compound; space group; case; method; remark; result
α-Al2O3; R-3c; electrons; r2SCAN+SOC; -; "thermopower S with 1e+18 carriers/cm³ at 600 K -464 uV/K; thermopower S with 1e+19 carriers/cm³ at 600 K -270 uV/K; thermopower S with 1e+20 carriers/cm³ at 600 K -104 uV/K"
C4H8Cl2GeO2; #15; conduction-band electrons; r2SCAN+SOC; -; "thermopower S with 1e+18 carriers/cm³ at 600 K -707 uV/K; thermopower S with 1e+19 carriers/cm³ at 600 K -508 uV/K; thermopower S with 1e+20 carriers/cm³ at 600 K -312 uV/K; thermopower S with 1e+21 carriers/cm³ at 600 K -126 uV/K"
Sn7TiO16; #71; valence-band holes; r2SCAN+SOC; -; "thermopower S with 1e+18 carriers/cm³ at 600 K 644 uV/K; thermopower S with 1e+19 carriers/cm³ at 600 K 446 uV/K; thermopower S with 1e+20 carriers/cm³ at 600 K 252 uV/K; thermopower S with 1e+21 carriers/cm³ at 600 K 88 uV/K"
BiI3; P-31m; electrons; r2SCAN+SOC; -; "thermopower S with 1e+18 carriers/cm³ at 600 K -470 uV/K; thermopower S with 1e+19 carriers/cm³ at 600 K -277 uV/K; thermopower S with 1e+20 carriers/cm³ at 600 K -119 uV/K; thermopower S with 1e+21 carriers/cm³ at 600 K -54 uV/K"
ReLi5N4; #59; valence-band holes; HSE06+SOC; -; "thermopower S with 1e+18 carriers/cm³ at 600 K 776 uV/K; thermopower S with 1e+19 carriers/cm³ at 600 K 578 uV/K; thermopower S with 1e+20 carriers/cm³ at 600 K 381 uV/K; thermopower S with 1e+21 carriers/cm³ at 600 K 190 uV/K"
BaSi2B2O8; #62; valence-band holes; HSE06+SOC; The holes are so heavy that they may hop rather than move in bands, which the calculation assumes; "thermopower S with 1e+18 carriers/cm³ at 600 K 797 uV/K; thermopower S with 1e+19 carriers/cm³ at 600 K 599 uV/K; thermopower S with 1e+20 carriers/cm³ at 600 K 400 uV/K; thermopower S with 1e+21 carriers/cm³ at 600 K 199 uV/K"
AlInS3; #36; conduction-band electrons; r2SCAN+SOC; -; "thermopower S with 1e+18 carriers/cm³ at 600 K -530 uV/K; thermopower S with 1e+19 carriers/cm³ at 600 K -339 uV/K; thermopower S with 1e+20 carriers/cm³ at 600 K -192 uV/K; thermopower S with 1e+21 carriers/cm³ at 600 K -108 uV/K"
SnMg2SiN4; #121; valence-band holes; r2SCAN+SOC; -; "thermopower S with 1e+18 carriers/cm³ at 600 K 696 uV/K; thermopower S with 1e+19 carriers/cm³ at 600 K 498 uV/K; thermopower S with 1e+20 carriers/cm³ at 600 K 300 uV/K; thermopower S with 1e+21 carriers/cm³ at 600 K 109 uV/K"